With GGA-PBE, we obtain for CrMnK₂Se₄ (I-4) a crystal density of 3.46 g/cm3, a signed distance to the hull of all other phases (positive above) of 101 meV/atom, an E_coh of 3.25 eV atom⁻¹ and a DOS at the Fermi level of 0.06 per eV per atom. With GGA-PBE, we obtain for MoSr₂O₅ (Cmcm) (spin polarization neglected) a crystal density of 4.33 g/cm3 and an E_coh of 5.66 eV atom⁻¹. Calculations on CaNa₂Sb₂ (P4₂/mnm) with r²SCAN+rVV10 yield a crystal density of 3.72 g/cm3, a signed distance to the hull of all other phases (positive above) of 70 meV/atom and an E_coh of 2.70 eV atom⁻¹. Calculations on BaThO₃ (barium thorate) (Imma) with r²SCAN+rVV10 yield a crystal density of 7.64 g/cm3, a signed distance to the hull of all other phases (positive above) of 21 meV/atom and an E_coh of 7.10 eV atom⁻¹. When BaThO3 (cubic perovskite, Pm-3m) is measured, the density is 7.63 g/cm³ (theoretical density). Calculations on Pt₃Ac₂Si (R-3m) with r²SCAN yield a crystal density of 14.14 g/cm3, an E_coh of 5.73 eV atom⁻¹ and a DOS at the Fermi level of 0.492 per eV per atom. With r²SCAN, we obtain for Al₅PtTi₂La (P4mm) a crystal density of 5.67 g/cm3, a signed distance to the hull of all other phases (positive above) of 36 meV/atom, an E_coh of 4.78 eV atom⁻¹ and a DOS at the Fermi level of 0.44 per eV per atom. With r²SCAN, we obtain for ZrNi₃S₄ (Pm-3n) a crystal density of 5.36 g/cm3, a signed distance to the hull of all other phases (positive above) of 176 meV/atom, an E_coh of 4.70 eV atom⁻¹ and a DOS at the Fermi level of 0.39 per eV per atom. Calculations on Co₃Ca₂O₈ (P-1) with r²SCAN+U+rVV10 yield a crystal density of 4.48 g/cm3. With r²SCAN, we obtain for YAgTe₂ (P-42₁m) a crystal density of 6.27 g/cm3, a signed distance to the hull of all other phases (positive above) of 1 meV/atom and an E_coh of 3.98 eV atom⁻¹. Experiment gives YAgTe2 (P-421m) a density of 6.45 g/cm³ (tetragonal, AgGdTe2 type, X-ray). Calculations on V₂BeO₆ (Ama2) with r²SCAN+U yield a crystal density of 2.62 g/cm3 and a signed distance to the hull of all other phases (positive above) of 60 meV/atom. Calculations on BiNi₂LaAs (P4/nmm) with r²SCAN yield a crystal density of 9.17 g/cm3, a signed distance to the hull of all other phases (positive above) of 62 meV/atom, an E_coh of 4.35 eV atom⁻¹ and a DOS at the Fermi level of 0.39 per eV per atom. Calculations on Al₃RbGe₃ (Pm-3n) with r²SCAN+rVV10 yield a crystal density of 3.57 g/cm3, a signed distance to the hull of all other phases (positive above) of 86 meV/atom, an E_coh of 3.50 eV atom⁻¹ and a DOS at the Fermi level of 0.38 per eV per atom. Calculations on TiK₂P₂ (I-42d) with r²SCAN yield a crystal density of 2.28 g/cm3, a signed distance to the hull of all other phases (positive above) of 128 meV/atom and an E_coh of 3.34 eV atom⁻¹. With r²SCAN, we obtain for antiperovskite ZnCo₃N a crystal density of 8.27 g/cm3, a signed distance to the hull of all other phases (positive above) of -31 meV/atom, an E_coh of 4.14 eV atom⁻¹ and a DOS at the Fermi level of 0.50 per eV per atom. With r²SCAN, we obtain for TiZrSi (P4/nmm) a crystal density of 5.22 g/cm3 and a DOS at the Fermi level of 0.553 per eV per atom. Calculations on BaLiBr₃ (P-62c) with r²SCAN yield a crystal density of 4.48 g/cm3, a signed distance to the hull of all other phases (positive above) of 49 meV/atom and an E_coh of 3.70 eV atom⁻¹. With r²SCAN, we obtain for ordered Sr₀.₅Ca₀.₅F₂ (P4/nmm) a crystal density of 3.87 g/cm3, a signed distance to the hull of all other phases (positive above) of 33 meV/atom and an E_coh of 5.44 eV atom⁻¹. Calculations on Ni₄ZrSi₂ (P4₂/mnm) (spin polarization neglected) with r²SCAN yield a crystal density of 7.27 g/cm3, an E_coh of 5.47 eV atom⁻¹ and a DOS at the Fermi level of 0.70 per eV per atom. Calculations on Fe₂BaO₃Se (P-31m) with GGA-PBE yield a crystal density of 4.84 g/cm3, a signed distance to the hull of all other phases (positive above) of 71 meV/atom and an E_coh of 4.92 eV atom⁻¹. Calculations on NbZrN (P4/nmm) with r²SCAN yield a crystal density of 7.58 g/cm3, an E_coh of 6.90 eV atom⁻¹ and a DOS at the Fermi level of 0.46 per eV per atom. With r²SCAN, we obtain for Ni₂EuAs₂ (I4/mmm) a crystal density of 8.26 g/cm3, a signed distance to the hull of all other phases (positive above) of -24 meV/atom, an E_coh of 4.24 eV atom⁻¹ and a DOS at the Fermi level of 0.58 per eV per atom. Calculations on CoO(OH) (cobalt oxyhydroxide) (P3m1) (spin polarization neglected) with r²SCAN+rVV10 yield a crystal density of 5.02 g/cm3 and an E_coh of 4.49 eV atom⁻¹. In experiments on CoO(OH) (R-3m), the density is 4.6 g/cm³. Calculations on ThCaN₂ (I4₁/amd) with r²SCAN yield a crystal density of 7.44 g/cm3, a signed distance to the hull of all other phases (positive above) of -172 meV/atom and an E_coh of 6.04 eV atom⁻¹. With r²SCAN+rVV10, we obtain for YbRbI₃ (Pnma) a crystal density of 5.27 g/cm3, a signed distance to the hull of all other phases (positive above) of -16 meV/atom and an E_coh of 3.24 eV atom⁻¹. With r²SCAN, we obtain for SnCuMg (Pnma) a crystal density of 6.05 g/cm3, an E_coh of 3.04 eV atom⁻¹ and a DOS at the Fermi level of 0.228 per eV per atom. With r²SCAN+rVV10, we obtain for ordered TlBr₀.₅Cl₀.₅ (Fd-3m) a crystal density of 6.40 g/cm3 and an E_coh of 2.92 eV atom⁻¹. With r²SCAN, we obtain for Ir₃LaSi₂ (P6/mmm) a crystal density of 12.70 g/cm3 and a DOS at the Fermi level of 0.25 per eV per atom. Calculations on LiCaBO₃ (lithium calcium borate) (P-6) with r²SCAN yield a crystal density of 2.60 g/cm3, a signed distance to the hull of all other phases (positive above) of 37 meV/atom and an E_coh of 5.90 eV atom⁻¹. Calculations on CuNdSb₂ (P4/nmm) with r²SCAN yield a crystal density of 7.77 g/cm3, a signed distance to the hull of all other phases (positive above) of -6 meV/atom and a DOS at the Fermi level of 0.29 per eV per atom. With r²SCAN, we obtain for β-HfMo2O8 (C2/c) a crystal density of 5.83 g/cm3, a signed distance to the hull of all other phases (positive above) of -6 meV/atom and an E_coh of 6.22 eV atom⁻¹. With r²SCAN, we obtain for orthorhombic β-lithium aluminate a crystal density of 2.72 g/cm3, a signed distance to the hull of all other phases (positive above) of 8 meV/atom and an E_coh of 5.67 eV atom⁻¹. When it is measured, the density is 2.685 g/cm³ (β, orthorhombic). With r²SCAN, we obtain for RhV₂B₂ (Cmmm) a crystal density of 7.52 g/cm3, an E_coh of 6.14 eV atom⁻¹ and a DOS at the Fermi level of 0.495 per eV per atom.